| Crystal | Symmetry | Functional | Formation energy referenced to the C2/m phases of Sr5CaO6 and Ba5CaO6 [meV per atom] |
|---|---|---|---|
| Ba4SrCaO6 | C2/m, #12 | HSE06 | 10.76 |